Computed values

La₂Co₅PtAl₄ (space group Cmmm, #65) was studied in PET-OMat-S (machine-learned potential) (remark: doubtful: the cell and its end members may not have kept one structure), where its energy of mixing from LaPt3Al2 and LaCo3Al2 in the P6/mmm structure equals -19.20 meV/atom. LaCoPt₂Al₂ (space group Cccm, #66) was studied in PET-OMat-S (machine-learned potential) (remark: doubtful: the cell and its end members may not have kept one structure), where its energy of mixing from LaPt3Al2 and LaCo3Al2 in the P6/mmm structure equals -29.43 meV/atom.